At the PBEsol on HSE06 geometries level, Ti on Si's site next to interstitial F in 4H-SiC in P63mc (4H polytype, charge 0, spin 1/2, on the quasi-cubic site of Si, about Cs symmetry, nucleus: C with 4 Si at 1.86 to 1.89 Å, 3.86 Å from the atom with the most spin, mean of 2 alike) (remark: this charge is never the stable one) shows an A_iso(¹³C) of 27.6 MHz, a b(¹³C) (where A∥ = a + 2b) of 0.80 MHz and an integrated spin magnetization in the atom's Voronoi volume of 0.011 electrons.
According to r²SCAN, an O atom (bonded to 1 In and 3 Zn; 3.18 Å from the defect) at an O vacancy (charge +2; the missing O was bonded to 1 In and 3 Zn; nearest metals Zn at 2.5 Å, In at 2.8 Å, Zn at 2.9 Å, Zn at 3.0 Å and Zn at 3.1 Å) in a-In-Zn-O (cation ratio In:Zn = 1:2) (remark: not checked against measurements; a learned potential made the glass; without the cell's charged background, about 0.2 eV higher per unit of positive charge; with the core hole its sign may differ) has an initial-state contribution to the O 1s binding energy shift from the average over O atoms in the defect-free film of 0.01 eV and an O 1s binding energy shift without final-state effects, relative to the same atom in the absence of the defect of 0.21 eV.
According to harmonic transition-state theory on optB88-vdW//rev-vdW-DF2, CH₃Br* dissociation into CH₃* + Br* on ScSi(010) (Sc/Si termination, c < a < b setting) (remark: the same calculation in rev-vdW-DF2 missed its lab check on barriers) has a lg(k_rev/s⁻¹) at 300 °C, site-normalised, unit coverages of -10.7 and a log10 of the reactive sticking coefficient at 300 °C of 0.0.
At the RPBE on rescaled rev-vdW-DF2 geometries level, Nb in place of one Ti atom 1.0 Å below the Si-terminated C49-TiSi2(021) surface (axes a < c < b) (remark: the same calculation in rev-vdW-DF2 missed its lab check on pure metals; the real surface would probably be partly covered by its own adatoms) shows a formation energy of substitutional Nb on the Ti site (referenced to the elemental solids) of 0.18 eV and a segregation energy ΔE_seg referenced to a like site 4.5 Å beneath the surface (negative values favour this site) of -0.05 eV.
At the r2SCAN+rVV10 level, the etch step *RuO2 + *F → RuO2F(g) (the Ru is an adatom, and takes F from the terrace) on (101̄0) surface of ruthenium carrying 9.8 F per nm² on the terrace (0.92 nm² cell) (remark: r2SCAN+rVV10's magnetism here may be an artefact; the open-shell product is less sure) shows a ΔZPE for the step to the separated products of -0.05 eV.
According to r2SCAN+rVV10, a C atom (in CH3O3S, which has no bond to the surface; bonded to 3 H and S) of reacted MeSO3H (split into CH3O3S (with no bond to the surface) and H (on N)) on a-Si₂N₂O with 1.7 NH₂/nm², 3.4 OH/nm² and 3.4 NH/nm² (coverage 0.85 per nm²) (remark: one small patch, and a learned potential made the glass; the surface is metastable, as it has a lower form; other products may be lower) has a bond length d(C-H) of 1.09 Å, a bond length d(C-S) of 1.77 Å and a height h above the top non-H atom of the adsorbate-free slab of 2.6 Å.
According to RPBE on r2SCAN geometries, Cd diffusing by the vacancy mechanism in TiN in Fm3̄m, No. 225 (on Ti's site, paired with a vacancy of Ti, rich limits set by the pure elements or spontaneous vacancies, ignoring other compounds) (remark: the same calculation in r2SCAN missed its lab check; diffusion in real samples may be far faster) has a diffusion activation energy at the equilibrium vacancy concentration under Ti-rich conditions of 4.93 eV and a diffusion activation energy at the equilibrium vacancy concentration under N-rich conditions of 3.16 eV.
At the LC-ωPBE-D3(BJ)/SMD//B3LYP-D4 level, the breaking of the Si-Ge bond in a cluster model of SiGe, SiF₃-Ge(SiH₃)₃, on reaction with OH⁻ in the aqueous phase (3 further explicit waters, etchant at 1 mol/L, associative path) (remark: this method missed its lab check; no saddle was found, so a constrained structure stands in for it) shows an activation free energy ΔG‡ from the isolated reactants to TS1 at 25 °C (H transfer with formation of the Si-O bond) of 38.2 kJ/mol.
According to TASK, Si_Hf near the o-phase Hf₀.₅Zr₀.₅O₂(100)/amorphous SiO₂ heterointerface (6.3 Å into the orthorhombic Hf0.5Zr0.5O2 from interface 1, at a site bonded to 7 O) (remark: one site in one model; involves a charge at which the stack's own anions bond to each other; the same calculation in HSE06 missed its lab check) has an effective correlation energy U for defect charge q = +1 of 0.07 eV.
According to r2SCAN+rVV10, a single Na atom adsorbed on Cu(110) (remark: this method missed its lab check on metal adatoms) has an adatom adsorption energy, E_ads = E(slab+atom) − E(slab) − E(atom) of -2.110 eV.
At the r²SCAN level, Mg on Zn's site next to Si on Zn's site in wurtzite ZnO in P63mc (charge +2, Cs symmetry, local vibrational mode: the 3rd highest of 9 found about its light atoms) (remark: further local modes may be missing) shows a proportion of the vibrational mode's kinetic energy localised on the silicon of the defect of 0.44, a normalized kinetic energy distribution (KED) weight in the mode for a neighboring O atom 1.67 Å away from the defect's Si of 0.34, a normalized kinetic energy distribution (KED) weight in the mode for a neighboring O atom 1.66 Å away from the defect's Si of 0.17 and an inclination to the c axis of the motion of the silicon atom in the defect of 20 deg.
At the r2SCAN on HSE06 geometries level, a B dopant on a Si site paired with a B dopant on a Si site in zircon-type HfSiO₄ (charge -1, spin 1/2, about C1 symmetry, nucleus: Hf with 8 O at 2.08 to 2.37 Å, 2.32 Å from the atom with the most spin) (remark: this charge is never the stable one) shows an integrated spin magnetization in the atom's Voronoi volume of -0.012 electrons.
At the r²SCAN level, Ga diffusing by the vacancy mechanism in W₂C in P3̄1m, No. 162 (on W's site, paired with a vacancy of W, rich limits set by the pure elements or spontaneous vacancies, ignoring other compounds) (remark: this method missed its lab check; diffusion in real samples may be far faster) shows a diffusion activation energy at the equilibrium vacancy concentration under W-rich conditions of 3.86 eV and a diffusion activation energy at the equilibrium vacancy concentration under C-rich conditions of 3.82 eV.
According to r²SCAN, an O atom (bonded to 3 Ga; 3.32 Å from the defect) at interstitial H (charge -1; as H on metal; nearest metals Ga at 1.5 Å, Ga at 3.3 Å, Zn at 3.3 Å, Ga at 3.3 Å and Ga at 3.4 Å) in a-Ga-Zn-O (cation ratio Ga:Zn = 2:1) (remark: not checked against measurements; a learned potential made the glass; usually not the lowest form at this charge; includes a lasting rearrangement of the glass; without the cell's charged background, about 0.2 eV higher per unit of positive charge; with the core hole its sign may differ) has an initial-state contribution to the O 1s binding energy shift from the average over O atoms in the defect-free film of -0.28 eV and an O 1s binding energy shift without final-state effects, relative to the same atom in the absence of the defect of 0.41 eV.
At the PBEsol on HSE06 geometries level, a Cu interstitial defect paired with a Mg dopant on a Hf site in monoclinic HfO₂ (charge 0, spin 1/2, about C1 symmetry, nucleus: Mg with 6 O at 2.01 to 2.33 Å and 1 Cu at 2.46 Å, part of the defect, 2.46 Å from the atom with the most spin) (remark: the isotropic part lacks core polarization) shows a ²⁵Mg Fermi contact term a_iso of 0.86 MHz and an anisotropic ²⁵Mg hyperfine coupling constant b (A∥ = a + 2b) of -0.16 MHz.
At the one-shot HSE06 on r2SCAN+rVV10 orbitals and geometries level, a substrate-free Hf₀.₅Zr₀.₅O₂ film 6 cation layers thick, cut parallel to the (101) plane of the tetragonal P42/nmc crystal (indexed on a 3.6 × 3.6 × 5.2 Å cell, Hf and Zr in alternate planes, bare, doped with 2 Nd for Hf and 1 O vacancy per 45 Å² cell, dopants in the second cation layer) (remark: not checked against measurements; the doped film is only metastable) shows a ΔE_sol for host + hexagonal Nd₂O₃ → Nd-doped host + monoclinic HfO₂ of -0.747 eV per Nd.